r²SCAN+rVV10 predicts that a Na_{Ti} center in ordered Zr0.5Ti0.5Se2 in No. 10 (25% Na) has a density of states within about 0.4 eV of the Fermi level of 0.410 states/eV per atom. PBEsol predicts that a neutral Nb_{i} center in Nb2AuC in No. 166 (28-atom cell) has a density of states within about 0.4 eV of the Fermi level of 0.495 states/eV per atom. HSE06 predicts that RhIn2 in No. 123 has a density of states within about 0.4 eV of the Fermi level of 0.391 states/eV per atom. PBEsol gives a neutral Pt_{i} center in CaPt2GeSi in No. 129 (30-atom cell) a density of states within about 0.4 eV of the Fermi level of 0.397 states/eV per atom. HSE03 gives Hf5Nb4C6 in No. 1 a density of states within about 0.4 eV of the Fermi level of 0.280 states/eV per atom. LDA predicts that a Cl_{B} center in CrB-type TaB (7.14% Cl) has a density of states within about 0.4 eV of the Fermi level of 0.301 states/eV per atom. r²SCAN-L predicts that Zr substituting for Ti in Ti2Te in I4/mmm (1 in 18) has a density of states within about 0.4 eV of the Fermi level of 0.893 states/eV per atom. r²SCAN+D3(BJ) predicts that a neutral Zr_{Y} center in Y2ScZr3N6 in No. 12 (36-atom cell) has a density of states within about 0.4 eV of the Fermi level of 0.228 states/eV per atom. HSE06 gives ZrTi2Al5 in No. 139 a density of states within about 0.4 eV of the Fermi level of 0.368 states/eV per atom. HSE06 predicts that cubic K2IrBr6 has a density of states within about 0.4 eV of the Fermi level of 0.746 states/eV per atom. optB88-vdW predicts that hexagonal Sb2Te in No. 164 has a density of states within about 0.4 eV of the Fermi level of 0.152 states/eV per atom. PBEsol gives a neutral H_{i} center in Ir2Ga in No. 10 (24-atom cell) a density of states within about 0.4 eV of the Fermi level of 0.511 states/eV per atom. r2SCAN gives ZrTi6SnSi3 in R3m a density of states within about 0.4 eV of the Fermi level of 0.832 states/eV per atom and an energy of mixing from ZrTi6Sn4 and ZrTi6Si4 in the R-3m structure of -6.828 meV/atom. PBEsol gives a Sn_{Sb} center in CoNi2Sb in No. 123 (12.5% Sn) a density of states within about 0.4 eV of the Fermi level of 0.953 states/eV per atom. HSE06 gives a neutral V_{Pd} center (11-fold site) in Pd5SnSe in No. 123 (28-atom cell) a density of states within about 0.4 eV of the Fermi level of 0.416 states/eV per atom. LDA gives Ru2Al3 in No. 139 a density of states within about 0.4 eV of the Fermi level of 0.344 states/eV per atom. SCAN+rVV10 gives Y2Pt4GeSi3 in P-4m2 a density of states within about 0.4 eV of the Fermi level of 0.454 states/eV per atom. PBEsol predicts that a neutral V_{In} center in Ca4InSb in No. 123 (24-atom cell) has a density of states within about 0.4 eV of the Fermi level of 0.577 states/eV per atom. HSE06 predicts that SrPt4B in No. 191 has a density of states within about 0.4 eV of the Fermi level of 0.376 states/eV per atom. HSE06 gives YZn2Al2 in Fmmm a density of states within about 0.4 eV of the Fermi level of 0.221 states/eV per atom. r2SCAN gives Mg substituting for Li in Li2CaZrAs4 in P4mm (25% Mg) a density of states within about 0.4 eV of the Fermi level of 0.235 states/eV per atom. r2SCAN gives a Zn_{Al} center in LaNiAl in No. 14 (1 in 8) a density of states within about 0.4 eV of the Fermi level of 0.559 states/eV per atom. optB88-vdW predicts that an As_{Si} center (site 2 of 2) in Mg2Si in No. 189 (1 in 18) has a density of states within about 0.4 eV of the Fermi level of 0.222 states/eV per atom. LDA gives a neutral V_{Co} center in La7YCo3 in No. 143 (33-atom cell) a density of states within about 0.4 eV of the Fermi level of 1.176 states/eV per atom. PBEsol gives a Co_{Pd} center in Y2Pd6B in No. 225 (1 in 24) a density of states within about 0.4 eV of the Fermi level of 0.406 states/eV per atom. optB86b-vdW predicts that AlGaS2Te in No. 8 has a density of states within about 0.4 eV of the Fermi level of 0.129 states/eV per atom. r2SCAN predicts that a Pt_{Hf} center in rock-salt HfN in No. 225 (1 in 16) has a density of states within about 0.4 eV of the Fermi level of 0.282 states/eV per atom. r2SCAN gives a neutral V_{Ta} center (site 2 of 2) in ordered Ta0.75Nb0.25Co3 in No. 65 (32-atom cell) a density of states within about 0.4 eV of the Fermi level of 0.659 states/eV per atom, a spin polarisation near the Fermi level of -82.69 %, a net spin moment of the cell of 19.36 μB and a largest spin moment on one atom of 1.356 μB. rVV10 gives Hf2Pd2Te7Cl in No. 8 (far pair) a density of states within about 0.4 eV of the Fermi level of 0.469 states/eV per atom and an interaction energy of the pair (negative for attraction) of -0.516 eV. HSE12s gives BaW4O12 in No. 229 a density of states within about 0.4 eV of the Fermi level of 0.147 states/eV per atom. optB88-vdW predicts that an In_{Au} center in Sr3Au2 in No. 148 (1 in 12) has a density of states within about 0.4 eV of the Fermi level of 0.725 states/eV per atom. r²SCAN+D3(BJ)-ATM predicts that a neutral V_{O} center in SrCuTeO6 in No. 149 (27-atom cell) has a density of states within about 0.4 eV of the Fermi level of 0.156 states/eV per atom, a spin polarisation near the Fermi level of 50.63 %, a net spin moment of the cell of 3 μB and a largest spin moment on one atom of 1.012 μB.